DFT results

| Crystal | System | Functional | Remark | Excess energy over the monoclinic thin film [meV per formula unit] |
|---|---|---|---|---|
| Al-substituted Pbca Hf$_{0.5}$Zr$_{0.5}$O$_{2}$ (antipolar orthorhombic), Al/(all cations) = 12.5%, compensating O vacancy site fraction = 3.12% | epitaxially strained to the (111) plane of the polar phase at -2% biaxial strain, in its own lowest-energy orientation, single Hf$_{14}$Zr$_{14}$Al$_{4}$O$_{62}$ SQS | r²SCAN+rVV10 | not checked against measurements; the monoclinic phase is strongly distorted | 9.9 |
| polar o-ZrO$_{2}$ with 6.25% of the cations replaced by Mg and 3.12% of the O sites left vacant as compensation | epitaxially strained to the (111) plane of the polar phase at +2% biaxial strain, in its own lowest-energy orientation, single Zr$_{30}$Mg$_{2}$O$_{62}$ SQS | r²SCAN+rVV10 | not checked against measurements; the best-oriented polar phase is strongly distorted | -20.5 |